Computed values

tantalum germanide (TaGe) (space group P213, no. 198); DFT (r2SCAN); formation enthalpy: -0.32 eV/atom
Li4TeO5 (space group P-1, no. 2); DFT (r2SCAN); formation enthalpy: -1.91 eV/atom
V2Fe3Ge (space group P63/mmc); DFT (r2SCAN); formation enthalpy: -0.10 eV/atom
Ag(SeO3)Cl (space group P-1, no. 2); r²SCAN+rVV10; formation enthalpy: -0.53 eV/atom